Computed values

As measured, unstrained Ca2SnO4 (Pbam) has a band gap of 5.05 eV. According to HSE06@PBE, Ca2SnO4 (calcium orthostannate) (No. 55) (+3.6% shear deformation between [100] and [010]) has a calculated smallest direct gap of 4.521 eV.
At the GLLB-SC level, SnZnO2 (No. 99) (under an applied pressure of 3 GPa) (remark: doubtful) shows a hole mass (harmonic mean over directions) of 0.587 m_e.
At the r2SCAN+D3(BJ) level, Zn3Al2SnO8 (No. 8) shows a calculated band gap of 2.35 eV.
At the PET-MAD-S 1.6 (machine-learned potential) level, Ti2ZrC3 (I4/mmm) shows a formation energy of -0.97 eV/atom.
At the PBE level, In2PSb (P3m1) (+0.5% uniaxial strain along [0001]) shows a lowest optical phonon at the zone centre (negative if imaginary) of 38.05 cm⁻¹.
At the MACE-MPA-0 (machine-learned potential) level, CdMnTi2O6 (No. 146) ((0001) in-plane biaxial strain of +1.5%) shows an energy relative to the unstrained cell of 5.491 meV/atom and a mean in-plane stress, positive in tension of 4.954 GPa.
According to GLLB-SC, Mg3Hg3S4Se2 (No. 8) has a calculated smallest direct gap of 1.275 eV.
According to SevenNet-l3i5 (machine-learned potential), Hf2TiSnO8 (No. 71) (-0.75% [010] uniaxial strain) has an energy relative to the unstrained cell of 0.694 meV/atom and a uniaxial stress, positive in tension of -2.411 GPa.